pristine (100) face of TiN, ordered monolayer of the thiol C12H26S (R-SH → RS* + ½ H2, R = dodecyl), areal density 4.48 nm⁻², 2-molecule supercell
functional: rev-vdW-DF2
remark: this kind of calculation missed its lab check; such tilts were far too large
mean tilt of the tails from the surface normal: 40 degrees

CuAl2 in I4/mcm, Nb on Al's site
functional: RPBE
remark: not checked against measurements
formation energy relative to that of Nb's most stable site (extreme Cu-rich limit, where a native defect costs no energy): 0.00 eV
formation energy relative to that of Nb's most stable site (extreme Al-rich limit, where a native defect costs no energy): 0.00 eV
formation energy relative to that of Nb's most stable site (chemical potentials midway between their two extremes): 0.00 eV

atomic silicon adsorbed as a layer on Cu(111), supercell area of 0.9 nm²
functional: RPBE//rev-vdW-DF2
mean formation energy per adsorbate (1.1 per nm², against SiH4(g) and H2(g)): 0.68 eV
mean formation energy per adsorbate (13.3 per nm², against SiH4(g) and H2(g)): -0.07 eV
mean formation energy per adsorbate (14.4 per nm², against SiH4(g) and H2(g)): -0.07 eV

Cl substituting for Ti at the coherent interface of C54 TiSi2(001) with O-terminated α-quartz SiO2(0001), substituting for Ti 0.5 Å from the interface plane, towards the SiO2, one solute atom per 0.59 nm², matched at 1:1 surface cells, rotated by 0.1°, SiO2 strained by -2.9% and -3.4%, with a the shortest axis and c the longest
functional: DFT (r2SCAN)
remark: not checked against measurements; an idealized interface, with no sites tried inside the SiO2; may not be fully relaxed; the solute relaxes over 1 Å off that site
segregation energy from a substitutional site in bulk TiSi2 (negative if bound): -3.27 eV

a-In–Ga–Zn–O with cation ratio In:Ga:Zn = 2:2:1, O atom (neighbours Ga at 1.84 Å (which has 4 O), In at 2.17 Å (6 O), In at 2.22 Å (6 O)), melt-quench model no. 3, without defects, 1 eV smearing, energy calibration from the experimental ZnO peak position
functional: r2SCAN with a full core hole
remark: such values missed their lab check; a learned potential made the glass
onset of the O K-edge absorption (where the cross-section reaches 0.25 Mb): 531.74 eV
centroid of the O K-edge absorption (over 528 to 548 eV): 538.05 eV
peak energy of the O K-edge absorption (1st of 2 peaks): 533.5 eV
peak energy of the O K-edge absorption (2nd of 2 peaks): 536.8 eV

rock-salt TiC in Fm-3m, Re on Ti's site
functional: DFT-PBEsol
remark: not checked against measurements
change in formation energy at a hydrostatic volume change of -1.5%: -29 meV
change in formation energy at a hydrostatic volume change of +1.5%: 32 meV
change in formation energy at -2% biaxial strain in the (001) plane: -50 meV
change in formation energy at +2% biaxial strain in the (001) plane: 76 meV
change in formation energy at -1% strain under uniaxial stress along [100]: -12 meV
change in formation energy at +1% strain under uniaxial stress along [100]: 14 meV

reaction Ir(CH2CHCHCH2)Cp(g) + 9 NH3(g) → Ir(s) + 9 HCN(g) + 29/2 H2(g)
functional: optB88-vdW//rev-vdW-DF2
remark: this method missed its lab check, putting depositions too far uphill
electronic reaction energy: 16.47 eV
reaction free energy with each gas at 1 bar (200 °C): 4.52 eV
reaction free energy with each gas at 1 bar (300 °C): 2.72 eV
reaction free energy with each gas at 1 bar (400 °C): 0.88 eV

gaseous SF, name: sulfur monofluoride
functional: binary-encounter-Bethe (BEB) theory on Hartree-Fock orbitals with an ωB97M-V threshold
peak total electron-impact ionization cross section: 4.11 Å²

reactant complex of the gas-phase abstraction Ti(N(CH3)2)4 + OH → Ti(CH3NCH2)(N(CH3)2)3 + H2O, spin multiplicity 2
functional: ωB97X-D3(BJ)
entropy at 298 K and 1 bar relative to the separated reactants: -141.8 J/(mol K)
Ti-O distance (additional bond between the two reactants): 1.87 Å
Ti-O Mayer bond order (additional bond between the two reactants): 1.10
total Hirshfeld charge on the first reactant's atoms: 0.23 e
net spin population on the first reactant's atoms: 1.00

the Σ25 (534)[11-2] symmetric tilt grain boundary in bcc Ta
functional: DFT (r2SCAN)
radius of the largest interstitial hole, to the nearest nucleus: 2.14 Å

HfZrO4 in P21, interstitial Al, an ordered alloy
functional: DFT (r2SCAN)
remark: the spin is unsure; a lower state may be missing
unpaired electrons (charge +3): 0.0
unpaired electrons (charge +2): 1
unpaired electrons (charge +1): 0.0
unpaired electrons (charge 0): 1
unpaired electrons (charge -1): 0.0
local moment on the Al atom (charge 0, in its PAW sphere): 0.02 μB

the aqueous reaction HF + H6N2O2Si2 (SMILES O[Si]1(O)N[SiH2]N1) → SiF(OH)2(NHSiH2NH2), undissociated molecules at 1 mol/L in pure water, no explicit solvent
functional: ωB97M-V/SMD//B3LYP-D4
remark: checked against only a few measurements; the continuum hydrates HF too weakly
Gibbs energy of reaction at 25 °C: -127.4 kJ/mol
electronic energy of reaction: -175.3 kJ/mol

K–Hf pair (neutral atoms, isolated), b = 0 trajectory on the lowest electronic state found, as a function of relative translational energy
functional: scalar-relativistic Hartree-Fock
remark: not checked against measurements; lacks spin-orbit coupling, which matters here
distance of closest approach (at 1 eV): 2.689 Å
distance of closest approach (at 3 eV): 2.226 Å
distance of closest approach (at 10 eV): 1.790 Å
distance of closest approach (at 30 eV): 1.447 Å
distance of closest approach (at 100 eV): 1.105 Å

the gas-phase dissociative ionization e⁻ + ZrH(NHMe)3 → ZrH(NHMe)2 + NHMe⁺ (rearranged) + 2 e⁻
functional: PBE0-D3(BJ)//ωB97X-D3(BJ)
remark: not checked against measurements
thermochemical threshold energy at 0 K: 10.05 eV

clean Co(0001) vs. amorphous SiO2 with 4.1 OH/nm², initial uptake of MoOCl4 with no inhibitor, precursor pressure of 10 Pa
functional: transition-state theory on optB88-vdW//r2SCAN+rVV10 (no better than guessing on published processes)
remark: r2SCAN+rVV10 missed its lab check on sticking probabilities; first steps on ideal surfaces, not a film's selectivity; one patch of a glass that a learned potential made; the slab has a lower form; this approach missed its lab check on selectivity; uptake on Co(0001) may be too high
log10 of the uptake rate on Co(0001) over that on SiO2 (250 °C): 1.1
log10 of the uptake rate on Co(0001) over that on SiO2 (400 °C): 1.9
log10 of the uptake rate on Co(0001) over that on SiO2 (550 °C): 2.4

gas-phase dissociative ionization e⁻ + Me2S2 → CH3SS + CH3⁺ + 2 e⁻, parent molecule: dimethyl disulfide
functional: B2GP-PLYP-D3(BJ)//ωB97X-D3(BJ)
remark: not checked against measurements
thermochemical threshold energy at 0 K: 12.15 eV